hybrid DFT (HSE06) predicts that LiCu5Br6 in P3m1 has a computed energy band gap of 2.7 eV. DFT (PBE) predicts that ZrRu2Si2 in I4/mmm has a magnetic moment of 0.0 μ_B/atom. In the lab, NaOCN (R3m) shows a density of 1.937 g/cm³ (F5_1 type). DFT (r2SCAN) predicts that NaOCN in R3m has a theoretical density of 1.95 g cm⁻³, an energy relative to competing phases of 21 meV/atom and an E_coh per atom of 5.12 eV atom⁻¹. DFT (PBEsol) predicts that BaPdH3 in Pm-3m has a theoretical density of 6.77 g cm⁻³ and a total DOS at the Fermi energy of 0.15 per eV per atom. PBEsol with the coupling to phonons gives Li3Ge in Fm-3m an electronic specific heat coefficient γ of 4.46 mJ/(mol K²). r2SCAN+rVV10 predicts that Tl3In5Se8 in P422 has a magnetic moment of 0.0 μ_B/atom. r2SCAN+rVV10 gives Ba2Ag2I in R-3m a computed energy band gap of 0.0 eV. an independent-particle absorption spectrum (r2SCAN+rVV10, shifted to HSE06's gap) gives CuAl2Ge2As5 in C2 (gap: HSE06, wavelength: 589, thickness: 500) a computed blueshift of the optical absorption onset from the electronic band gap of 0.20 eV, a n at 589 nm of 4.65 and a birefringence at a wavelength of 589 nm of 0.429. hybrid DFT (HSE06) predicts that TlSbO3 in Fd-3m has a computed energy band gap of 0.7 eV. Experiment gives Na2UO4 (phase not stated) a density of 5.51 g/cm³. DFT (r2SCAN) predicts that alpha-Na2UO4 has a theoretical density of 5.97 g cm⁻³, an energy relative to competing phases of -28 meV/atom and an E_coh per atom of 5.53 eV atom⁻¹. a learned potential, on slabs that it relaxed and DFT didn't predicts that LiZr2MoIn2 in P4/mmm has an area-weighted surface energy of the Wulff shape (MLIP-relaxed slabs, no DFT relaxation) of 1.40 J m-2, a Wulff area fraction of the main facet family from slabs relaxed with a machine-learning potential but not with DFT of 36 %, a flatness of the equilibrium crystal shape from slabs relaxed with a machine-learning potential rather than DFT of 1.61, an elongation of the Wulff polyhedron based on surface slabs relaxed by a machine-learned force field instead of DFT of 1 and a sphericity Ψ of the Wulff construction from slabs optimized with a machine-learned interatomic potential and not with DFT of 0.91. DFT (r2SCAN) predicts that NaW3O9 in P-3m1 has a theoretical density of 7.13 g cm⁻³, an energy relative to competing phases of 1 meV/atom, an E_coh per atom of 6.22 eV atom⁻¹ and a total DOS at the Fermi energy of 0.13 per eV per atom. DFT (r2SCAN) predicts that Sm2HgGe2 in P4/mbm has an E_f of -0.8 eV atom⁻¹. DFT (PBEsol) predicts that TiNbAu in P4/nmm has an electrical resistivity of a square nanowire 8 nm wide at 300 K of 29.2 μΩ·cm. r2SCAN with spin-orbit coupling predicts that BaPoO3 in Pnma has an E_inv (r2SCAN, negative for inverted bands) of -1.54 eV. DFT (PBEsol) predicts that CaLu3Pd4 in Im-3m has an E_f of -0.8 eV atom⁻¹.